First-principles data

Compound & Case & Functional & Remark & Core-level Cl 2p binding-energy shift (relative to Cl on C's site at charge +3) [eV] \\
\hline
4H-CSi & Cl substitutional on C next to a Sc substitutional on Si, 4H polytype, charge -2, on the C site with 4 Si at 1.88 to 1.90 Å and the Si site with 4 C at 1.88 to 1.89 Å, atom: Cl with 3 Si at 2.12 to 2.57 Å and 1 Sc at 2.31 Å, part of the defect & HSE06 ΔSCF on r2SCAN geometries & such values missed their lab check, which had only other elements & -3.06 \\